| Formula | System | Theory | Remark | Result |
|---|---|---|---|---|
| SiHCl<sub>3</sub> on the Co-precovered (20.5 atoms nm⁻²), Co/Si-terminated CoSi(100) surface | slab area 1.17 × 10⁻¹⁴ cm² per cell | RPBE//rev-vdW-DF2 | the same calculation in rev-vdW-DF2 missed its lab check on clean surfaces; it may split as it lands | adsorption energy (negative if bound) 0.35 eV |
| SiH<sub>3</sub>Cl adsorbed on (112)-oriented, Si-terminated tetragonal WSi<sub>2</sub> after prior adsorption of 8.0 Cl atoms/nm² | slab area 1.24 × 10⁻¹⁴ cm² per cell | rev-vdW-DF2 | this method missed its lab check on clean surfaces; the surface itself rearranges; the layer has a lower arrangement that the search missed; may include a further rebuilding of the surface | adsorption energy (negative if bound) -0.30 eV; change in adsorption energy from the clean surface (positive if weaker) 0.03 eV |
| CF2 adsorbed on fluorinated α-Al2O3(0001), with 5.1 terminal F and 5.1 bridging F per nm² | coverage 0.73 per nm², intact | RPBE-D3//r²SCAN+rVV10 | not checked against measurements | adsorption energy (negative if bound) -0.80 eV |
| Rh(hfac)(CO)2 adsorbed on Rh(111) precovered with 7.6 H per nm² | 1.57 nm² cell, hfac: hexafluoroacetylacetonate | r²SCAN+rVV10//rev-vdW-DF2 | the same calculation in rev-vdW-DF2 missed its lab check on clean surfaces; the slab's lower magnetic state isn't used | adsorption energy (negative if bound) -3.89 eV; change in adsorption energy from the clean surface (positive if weaker) 0.36 eV |
| NO adsorbed on the Mo(110) surface precovered with 2.9 × 10^14 (CH<sub>3</sub>)<sub>3</sub>CN/cm² | slab area 1.75 × 10⁻¹⁴ cm² per cell | r²SCAN+rVV10//rev-vdW-DF2 | the same calculation in rev-vdW-DF2 missed its lab check on clean surfaces | adsorption energy (negative if bound) -3.95 eV |
| CH<sub>3</sub>CH(CH<sub>3</sub>)NCH<sub>2</sub> on Al-terminated NiAl(100) | - | RPBE//rev-vdW-DF2 | the same calculation in rev-vdW-DF2 missed its lab check | adsorption energy (negative if bound) -1.66 eV; formation energy (against CH4(g), NH3(g) and H2(g)) 3.08 eV |
| Co(tmeda)Cl2 adsorbed on Si-terminated CoSi2(111) precovered with 8.1 Cl per nm² | 1.49 nm² cell, tmeda: tetramethylethylenediamine | r²SCAN+rVV10//rev-vdW-DF2 | the same calculation in rev-vdW-DF2 missed its lab check on clean surfaces; the surface itself rearranges | adsorption energy (negative if bound) -0.91 eV |
| F<sub>2</sub> on GaN(0001) terminated by a 3:1 mix of OH and H<sub>2</sub>O on the top Ga atoms | molecular adsorbate, areal density 0.95 nm⁻² | RPBE-D3//r²SCAN+rVV10 | not checked against measurements; the slab has an unscreened polarization field; the surface is metastable, as it has a lower form; at best metastable, as a reacted form is lower in r2SCAN+rVV10 | adsorption energy (negative if bound) -0.24 eV |
| SiH3CH3 adsorbed on Ru/Si-terminated CsCl-type RuSi(110) precovered with 3.1 PF3 per nm² | slab area 0.97 × 10⁻¹⁴ cm² per cell | RPBE//rev-vdW-DF2 | the same calculation in rev-vdW-DF2 missed its lab check on clean surfaces; it may split as it lands | adsorption energy (negative if bound) -0.30 eV; change in adsorption energy from the clean surface (positive if weaker) 0.59 eV |
| NH2 adsorbed on α-cristobalite SiO2(101) with 4.9 Cl per nm² | coverage 0.61 per nm², intact | RPBE-D3//r²SCAN+rVV10 | not checked against measurements; at best metastable, as a reacted form is lower in r2SCAN+rVV10 | adsorption energy (negative if bound) -0.24 eV |
| cyclo[CH2CH2CH2CH2CH2] adsorbed on Pt(111) | - | r²SCAN+rVV10//rev-vdW-DF2 | the same calculation in rev-vdW-DF2 missed its lab check | adsorption energy (negative if bound) -0.80 eV; formation energy (against CH4(g) and H2(g)) 3.12 eV |
| SiH2Cl2 adsorbed on Si-terminated C54-TiSi2(111) precovered with 4.4 CH3CH(CH3)O per nm² | 1.36 nm² cell | optB88-vdW//rev-vdW-DF2 | the same calculation in rev-vdW-DF2 missed its lab check on clean surfaces; the surface itself rearranges; the layer rearranges into a lower form than its reference; an adsorbed state may be short-lived; the search may have missed a lower arrangement of the layer | adsorption energy (negative if bound) -0.37 eV |